{"compound": "BiAlTeO6", "space_group": "P312", "method": "a fit to the RPA's screening (on r²SCAN's bands)", "inverse range of the screening [Å⁻¹]": 1.38}
{"compound": "Hg2 O7 Ta2", "space_group": "No. 227", "method": "a fit to the RPA's screening (on r²SCAN's bands)", "inverse range of the screening [Å⁻¹]": 1.38}